r²SCAN molecular dynamics run on bare monoclinic HfO2(-111), recoil ejection of Hf from the surface, kick 25° from the outward normal at a random open azimuth to the Hf atom, which has 6 Hf-O bonds to the surface and lies 0.91 Å below the highest atom, 1.31 nm² cell at 0 K, one trajectory after a recoil of 28.91 eV, the departing fragment being the kicked atoms with any ligands that hung on them, less any that have broken away (remark: may be off, as the trajectory didn't conserve energy well) finished: rise of the departing fragment (at 94.41 fs) = 3.51 Å, rise of the departing fragment (at 120 fs) = 4.01 Å, rise of the departing fragment (at 152.74 fs) = 4.52 Å, rise of the departing fragment (at 186.73 fs) = 5.02 Å, rise of the departing fragment (at 218.57 fs) = 5.52 Å, rise of the departing fragment (at 260.73 fs) = 6.01 Å
r²SCAN molecular dynamics run on pristine Al(111) after an uptake of 4.8 Cl atoms nm⁻², recoil ejection of AlCl from the surface, kick along the outward normal to the group fragment of 1 Al and 1 Cl as a whole, which has 3 Al-Cl bonds to the surface and whose Al lies 2.08 Å below the highest atom, 0.83 nm² cell at 0 K, one trajectory after a recoil of 6.75 eV, the departing fragment being the kicked atoms with any ligands that hung on them, less any that have broken away finished: rise of the departing fragment (at 12.98 fs) = 0.57 Å, rise of the departing fragment (at 25.93 fs) = 1.04 Å, rise of the departing fragment (at 45.68 fs) = 1.53 Å, rise of the departing fragment (at 207.19 fs) = 2.07 Å, rise of the departing fragment (at 225.35 fs) = 2.51 Å, rise of the departing fragment (at 275.06 fs) = 3.01 Å
r²SCAN molecular dynamics run on reconstructed bare β-Si3N4(0001), recoil ejection of Si from the surface, kick 50° from the outward normal at a random open azimuth to the Si atom, which has 3 Si-N bonds to the surface and lies 0.66 Å below the highest atom, 1.50 nm² cell at 0 K, one trajectory after a recoil of 22.33 eV, the departing fragment being the kicked atoms with any ligands that hung on them, less any that have broken away finished: rise of the departing fragment (at 6.87 fs) = 0.53 Å, rise of the departing fragment (at 13.76 fs) = 1.07 Å, rise of the departing fragment (at 19.99 fs) = 1.55 Å, rise of the departing fragment (at 26.7 fs) = 2.04 Å, rise of the departing fragment (at 34.34 fs) = 2.51 Å, rise of the departing fragment (at 45.14 fs) = 3.02 Å
r²SCAN molecular dynamics run on rearranged form of amorphous InGaZnO4 with OH, then modified (OH replaced by Cl: 3.4 per nm²), recoil ejection of Zn from the surface, kick along the outward normal to the Zn atom, which has 3 Zn-O and 1 Zn-Cl bonds to the surface and lies 1.79 Å below the highest atom, 1.16 nm² cell at 0 K, one trajectory after a recoil of 14.59 eV, the departing fragment being the kicked atoms with any ligands that hung on them, less any that have broken away (remark: a learned potential made the glass) finished: rise of the departing fragment (at 66.41 fs) = 3.51 Å, rise of the departing fragment (at 81.41 fs) = 4.05 Å, rise of the departing fragment (at 96.41 fs) = 4.53 Å, rise of the departing fragment (at 114.41 fs) = 5.03 Å, rise of the departing fragment (at 135.41 fs) = 5.51 Å, rise of the departing fragment (at 165.41 fs) = 6.01 Å
r²SCAN molecular dynamics run on H-capped Si0.5Ge0.5(100)-(2×1) surface (one H per dimer atom) to which 3.3 O per nm² have been added, recoil ejection of SiO2 from the surface, 16.15 eV recoil along the outward surface normal applied to SiO2 as a unit, bridging ligands included, 1 Si-Ge, 1 Si-O and 2 O-Si surface bonds, Si 2.69 Å beneath the topmost atom, 1.22 nm² supercell, T = 0 K, single MD trajectory, fragment taken as the kicked atoms with any ligands carried along, less any that detached finished: rise of the departing fragment (at 83.02 fs) = 3.51 Å, rise of the departing fragment (at 100.85 fs) = 4.00 Å, rise of the departing fragment (at 123.35 fs) = 4.52 Å, rise of the departing fragment (at 157.85 fs) = 5.01 Å